## near-interfacial O vacancy in the am-Al$_2$O$_3$/ZnO(11$\bar{2}$0) heterostructure, 5.6 Å into the ZnO from interface 2, site bonded to 4 Zn
HISS results
remark: one site in one model; the same calculation in HSE06 missed its lab check
Hubbard U of the defect level, U_eff, with q = +1 as the middle charge state: -0.51 eV